Computed values

Compound & Symmetry & Case & Functional & Remark & Result \\
\hline
interstitial Ru in organosilicate glass (SiCOH) with CH₂ making up a quarter of the inter-silicon bridges & - & mean over cells' lowest sites & DD-PBE0 on r²SCAN geometries & not checked against measurements; the glass is a bond-switching model; charge or spin leaves the guest in some cells; an electronic state is unsure & transition level ε(+3/+2) measured from the VBM 0.15 eV \\
α-gallium nitride & - & substitutional lithium impurity at the gallium site neighboring a fluorine interstitial, in its lowest form at each charge & DD-r²SCAN & the pair may not be bound; not checked against measurements & transition level ε(-2/-3) measured from the VBM 2.66 eV; pressure coefficient of ε(-2/-3) − EV 9 meV/GPa; linear pressure coefficient of E_CBM − ε(-2/-3) 28 meV/GPa \\
OH on Se's site in free-standing monolayer PdSe2 (pentagonal) & - & - & r²SCAN+rVV10 + SOC & such values missed their lab check & transition level ε(+1/0) measured from the VBM -0.12 eV; donor ionization energy (+1/0) 1.73 eV; (+1/0) charge transition level relative to the vacuum level -5.73 eV; acceptor ionization energy (0/-1) 1.00 eV; transition level ε(0/-1) measured down from the CBM 0.60 eV; (0/-1) charge transition level relative to the vacuum level -4.61 eV \\
anatase titanium dioxide & - & substitutional platinum impurity at the titanium site & r²SCAN with HSE06 band edges & spin-orbit coupling matters here, and is left out; less sure for a partly filled d or f shell; the host's gap is unsure & transition level ε(+3/+2) measured from the VBM 0.76 eV; transition level ε(+3/+2) measured down from the CBM 2.88 eV; transition level ε(0/-2) measured from the VBM 3.27 eV; transition level ε(0/-2) measured down from the CBM 0.36 eV \\
4H-SiC & P63mc & Be on C's site, on the quasi-cubic site of C, net spin 0 μB at charge +4 and 1 μB at charge +3 & HSE06 hybrid DFT & it has rearranged away from the named sites; an unsure charge correction & transition level ε(+4/+3) measured from the VBM 0.74 eV; transition level ε(+4/+3) measured down from the CBM 2.40 eV \\
monoclinic hafnium oxide & #14 & substitutional niobium impurity at the hafnium site neighboring a missing oxygen atom, on the O site with 3 Hf neighbours at a mean 2.08 Å, net spin 1 μB at charge -2 and 2 μB at charge -3, in a metastable form at charge -2 & HISS & the spin is unsure; this method missed its lab check & transition level ε(-2/-3) measured from the VBM 6.02 eV; transition level ε(-2/-3) measured down from the CBM 0.56 eV \\
GeAsSe & Pnna & interstitial P & HSE06 hybrid DFT & a lower state may be missing; the guest may have taken a host atom's site; a charge may not be stable; this method missed its lab check & transition level ε(+3/+2) measured from the VBM 0.22 eV; transition level ε(+3/+2) measured down from the CBM 2.09 eV \\
monoclinic ordered Sc₀.₁₂₅Al₀.₈₇₅N & #8 & substitutional molybdenum impurity at the aluminum site, an ordered alloy, on the 2a site with 4 N neighbours at a mean 1.91 Å & DD-RSH-CAM & less sure for a partly filled d or f shell; a charge may not be stable & transition level ε(-1/-2) measured from the VBM 5.90 eV; transition level ε(-1/-2) measured down from the CBM 0.12 eV \\